{"compound": "In4GaP5", "space_group": "I-4m2", "method": "HSE06", "lattice constant a [angstrom]": 4.107, "c lattice constant [angstrom]": 29.15, "mass density [g/cm3]": 4.620, "⟨dNN⟩ [angstrom]": 2.506, "minimum nearest-neighbour distance [angstrom]": 2.420}
{"compound": "MgB7", "space_group": "Imma", "system": "point defect Hg_B (site 1 of 5), substitution level 1/28", "method": "r2SCAN", "lattice constant a [angstrom]": 6.057, "cell parameter along the b axis [angstrom]": 10.71, "c lattice constant [angstrom]": 8.299, "average distance from the dopant site to its 6 nearest neighbors [angstrom]": 2.220, "volume change per atom [%]": 6.880}
{"compound": "TiMoAg3Al3", "space_group": "Pmmm", "method": "PBEsol", "lattice constant a [angstrom]": 4.030, "cell parameter along the b axis [angstrom]": 4.113, "c lattice constant [angstrom]": 7.661, "mass density [g/cm3]": 7.171, "⟨dNN⟩ [angstrom]": 2.734, "mean separation ⟨d⟩ between molybdenum and its 12 closest neighbors [angstrom]": 2.803}
{"compound": "RbHgSbSe3", "space_group": "P21/c", "system": "In substituting for Hg, 1 in 4", "method": "r2SCAN", "remark": "doubtful: the k-mesh, or the interpolation on it, may be too coarse", "lattice constant a [angstrom]": 7.838, "cell parameter along the b axis [angstrom]": 11.62, "c lattice constant [angstrom]": 8.945}
{"compound": "Ge2Bi2S2Te3", "space_group": "Cm", "method": "rev-vdW-DF2", "lattice constant a [angstrom]": 7.193, "cell parameter along the b axis [angstrom]": 4.151, "c lattice constant [angstrom]": 17.42, "mass density [g/cm3]": 6.511, "⟨dNN⟩ [angstrom]": 2.846, "mean separation ⟨d⟩ between bismuth and its 3 closest neighbors [angstrom]": 2.903}
{"compound": "Mg3Y3PdGa2", "space_group": "P31m", "system": "point defect Ca_Y, substitution level 1/9", "method": "r2SCAN", "lattice constant a [angstrom]": 7.356, "c lattice constant [angstrom]": 4.304, "average distance from the dopant site to its 11 nearest neighbors [angstrom]": 3.270, "volume change per atom [%]": 0.655}
{"compound": "Rb2Se2O7", "space_group": "C2/c", "system": "point defect N_O (site 1 of 4), substitution level 1/28", "method": "HSE06", "lattice constant a [angstrom]": 13.51, "cell parameter along the b axis [angstrom]": 7.927, "c lattice constant [angstrom]": 7.866, "average distance from the dopant site to its 2 nearest neighbors [angstrom]": 1.872, "volume change per atom [%]": -0.055}
{"compound": "Al6BAs7", "space_group": "R3m", "system": "point defect Ga_B, substitution level 1/4", "method": "r2SCAN", "lattice constant a [angstrom]": 3.957, "c lattice constant [angstrom]": 67.92, "average distance from the dopant atom to the nearest neighboring atom [angstrom]": 2.409, "volume change per atom [%]": 1.261}
{"compound": "Zr2Si", "space_group": "I4/mcm", "system": "point defect Na_Si, Na doping level: 25%", "method": "r2SCAN", "lattice constant a [angstrom]": 6.666, "c lattice constant [angstrom]": 5.482, "average distance from the dopant site to its 10 nearest neighbors [angstrom]": 2.924, "volume change per atom [%]": 4.631}
{"compound": "Cr2Hf2C3", "space_group": "P-1", "system": "point defect Mo_Cr, substitution level 1/10", "method": "PBEsol", "lattice constant a [angstrom]": 3.085, "cell parameter along the b axis [angstrom]": 5.202, "c lattice constant [angstrom]": 5.559, "average distance from the dopant site to its 4 nearest neighbors [angstrom]": 2.055, "volume change per atom [%]": 1.243}
{"compound": "t-Se", "system": "point defect Mn_Se, Mn doping level: 5.56%", "method": "rVV10", "lattice constant a [angstrom]": 4.169, "c lattice constant [angstrom]": 5.054, "average distance from the dopant site to its 2 nearest neighbors [angstrom]": 2.489, "volume change per atom [%]": -4.835}
{"compound": "Hf3Ta4C7", "space_group": "P-1", "system": "W substituting for Hf (site 2 of 2), 1 in 6", "method": "r2SCAN", "lattice constant a [angstrom]": 3.189, "cell parameter along the b axis [angstrom]": 5.527, "c lattice constant [angstrom]": 9.563, "average distance from the dopant site to its 6 nearest neighbors [angstrom]": 2.252, "volume change per atom [%]": -1.345}
{"compound": "triclinic CaSi2O5", "system": "point defect B_Si (site 2 of 5), substitution level 1/8", "method": "HSE06", "lattice constant a [angstrom]": 6.519, "cell parameter along the b axis [angstrom]": 7.115, "c lattice constant [angstrom]": 8.432, "average distance from the dopant site to its 6 nearest neighbors [angstrom]": 1.891, "volume change per atom [%]": 6.103}
{"compound": "B6PAs3Sb2", "space_group": "P3m1", "system": "point defect Bi_As (site 1 of 3), substitution level 1/12", "method": "r2SCAN", "lattice constant a [angstrom]": 3.494, "c lattice constant [angstrom]": 17.10, "average distance from the dopant site to its 4 nearest neighbors [angstrom]": 2.278, "volume change per atom [%]": 1.769}
{"compound": "Cd5Zn2Se3Te4", "space_group": "P1", "method": "r2SCAN", "lattice constant a [angstrom]": 4.407, "cell parameter along the b axis [angstrom]": 9.862, "c lattice constant [angstrom]": 10.84}
{"compound": "TaPd6Al", "space_group": "P4/mmm", "system": "point defect In_Pd (next to 4 Al and 8 Pd), substitution level 1/24", "method": "r2SCAN", "lattice constant a [angstrom]": 3.939, "c lattice constant [angstrom]": 7.749, "average distance from the dopant site to its 12 nearest neighbors [angstrom]": 2.835, "volume change per atom [%]": 1.216}
{"compound": "Be2Sn2P3As", "space_group": "C2", "method": "HSE06", "lattice constant a [angstrom]": 12.21, "cell parameter along the b axis [angstrom]": 5.444, "c lattice constant [angstrom]": 5.442}
{"compound": "Co5Cu2Al7", "space_group": "P4/mmm", "system": "point defect Zn_Al (site 1 of 4), Zn doping level: 7.14%", "method": "r2SCAN", "lattice constant a [angstrom]": 2.818, "c lattice constant [angstrom]": 20.63, "average distance from the dopant site to its 13 nearest neighbors [angstrom]": 2.633, "volume change per atom [%]": -0.050}
{"compound": "In2SeS", "space_group": "P6_3mc", "method": "r²SCAN+D3(BJ)", "lattice constant a [angstrom]": 3.949, "c lattice constant [angstrom]": 33.16}
{"compound": "TaNbMoAl9", "space_group": "Fmm2", "method": "r2SCAN", "lattice constant a [angstrom]": 5.400, "cell parameter along the b axis [angstrom]": 8.455, "c lattice constant [angstrom]": 16.20}
{"compound": "NbCrN", "space_group": "P4/nmm", "system": "Ta substituting for Nb, 1 in 8", "method": "r2SCAN", "lattice constant a [angstrom]": 3.004, "c lattice constant [angstrom]": 7.369, "average distance from the dopant site to its 5 nearest neighbors [angstrom]": 2.172, "volume change per atom [%]": -0.032}
{"compound": "4Hb-TaSe2", "space_group": "P63/mmc", "method": "r²SCAN+rVV10", "lattice constant a [angstrom]": 3.470, "c lattice constant [angstrom]": 25.27, "lab value": "a = 3.46, c = 25.188 Å (4Hb)"}
{"compound": "PbMn2O6", "space_group": "P-31m", "method": "PBEsol", "remark": "not the ground state", "lattice constant a [angstrom]": 4.919, "c lattice constant [angstrom]": 4.642}
{"compound": "Ag2Cr2O7", "space_group": "C2/m", "system": "point defect Nb_Cr, substitution level 1/6", "method": "r2SCAN", "lattice constant a [angstrom]": 7.218, "cell parameter along the b axis [angstrom]": 8.975, "c lattice constant [angstrom]": 5.046, "average distance from the dopant site to its 4 nearest neighbors [angstrom]": 1.864, "volume change per atom [%]": 0.789}